Calculated properties

formula	symmetry	case	functional	remark	surface energy per unit area [J/m^2]
RhMg<sub>2</sub>BaH<sub>8</sub>	P4<sub>2</sub>/mmc	(103) surface plane	r2SCAN	-	0.5
V3S	P42/nbc	(110) surface	r2SCAN	-	1.7
Mn2AlC	P63/mmc	(10-11) surface	r2SCAN	-	1.8
Ni4ZnAl3	Pmmm	(010) surface, no spin	r2SCAN	-	1.8
AcFe2H6	P6/mmm	(10-11) surface	r2SCAN	-	0.8
Ti<sub>6</sub>GeN	R-3m	(10-11) surface plane	r2SCAN	-	2.2
Sc<sub>2</sub>Co<sub>2</sub>O<sub>3</sub>Se<sub>2</sub>	Immm	(001) surface plane	r2SCAN	-	0.7
Ag<sub>3</sub>Sb	Pmmn	(100) surface plane	r2SCAN	-	0.6
Ta<sub>2</sub>Bi<sub>4</sub>O<sub>11</sub>	P-1	(010) surface plane	r2SCAN	-	0.6
NaSrBr3	R-3	(0001) surface	r2SCAN	-	0.1
Mg2ZnAs2	P3m1	(0001) surface	r2SCAN	-	0.7
rock-salt GaN	Fm-3m	(210) surface	r2SCAN	-	1.4
wadsleyite-type Co<sub>2</sub>SiO<sub>4</sub>	-	(110) surface plane	r2SCAN	-	1.3
PrRhIn	P-62m	(20-21) surface	r2SCAN	-	1.1
TiO(SO<sub>4</sub>)·H<sub>2</sub>O	P2<sub>1</sub>2<sub>1</sub>2<sub>1</sub>	(102) surface plane	r2SCAN+rVV10	-	0.6
MgCdZn2Te4	I-42m	(102) surface	r2SCAN+rVV10	-	0.4
Cd<sub>3</sub>Se<sub>2</sub>S	Cc	(101) surface plane	r2SCAN+rVV10	-	0.5
CdLi<sub>2</sub>GeSe<sub>4</sub>	I-4	(101) surface plane	r2SCAN	may be polar	0.4
Ta<sub>4</sub>Ba<sub>4</sub>O<sub>11</sub>	P4/mmm	(113) surface plane	r2SCAN	-	1.3
Nb<sub>2</sub>Ta<sub>3</sub>B<sub>6</sub>	Cmmm	(101) surface plane	r2SCAN	-	3.1
BaZnPF	P4/nmm	(201) surface	r2SCAN	-	0.7
As4S3	Pnma	(021) surface	r2SCAN+rVV10	-	0.2
Ir<sub>3</sub>Si	I4/mcm	(001) surface plane	r2SCAN	-	2.8
Sm2FeGe4	Amm2	(113) surface	r2SCAN	-	1.1